r2SCAN ΔSCF on r2SCAN+rVV10 geometries gives a surface Ti atom (bonded to 4 O, and to F of the adsorbate; 0.8 Å below the adsorbate-free surface's top heavy atom) beside reacted MoF6 (split into F5Mo (on O and Ti) and F (on Ti)) on clean (101) face of TiO₂ in the anatase structure (surface concentration Γ = 0.86 nm⁻²) (remark: its lab check passed, but had no case like this; other products may be lower; less sure for a transition metal in a compound) a Ti 2p3/2 initial-state shift vs. the substrate line of -0.23 eV.
r2SCAN ΔSCF on r2SCAN+rVV10 geometries gives a surface Ti atom (bonded to 5 N, and to F of the adsorbate; level with the adsorbate-free surface's top heavy atom; one of 4 alike) beside the adsorbed product of the step MoF6 → MoF5* + F* on clean TiN(100) slab (surface concentration Γ = 0.86 nm⁻²) (remark: its lab check passed, but had no case like this; the program warned about the relaxation's electronic state; may be in another magnetic state; the product may have lower forms) a Ti 2p3/2 initial-state shift vs. the substrate line of 0.43 eV.
r2SCAN ΔSCF on r2SCAN+rVV10 geometries predicts that a Ti atom (bonded to 4 Cl, and to O of the surface) of intact adsorbed TiCl4 on amorphous Al2O3 with 7.2 F per nm² (coverage 0.90 per nm²) (remark: not checked against measurements; one small patch, and a learned potential made the glass; the surface is metastable, as it has a lower form; partly dissociated, with a bond stretched by over 18%; a bond of the surface opens; less sure for a transition metal in a compound) has a Ti 2p3/2 BE shift, initial-state part (reference: Ti bonded to 4 Cl in gas-phase TiCl₄) of 0.21 eV.
r2SCAN ΔSCF on r2SCAN+rVV10 geometries gives a Ti atom (bonded to 4 I, and to N of the surface) of intact adsorbed TiI4 on β-Si3N4(0001) with 6.0 NH2 and 6.0 NH per nm² (coverage 0.67 per nm²) (remark: not checked against measurements; a bond of the surface opens; less sure for a transition metal in a compound) an initial-state part of the Ti 2p3/2 shift (relative to Ti bonded to 4 I in gaseous titanium tetraiodide) of -1.92 eV.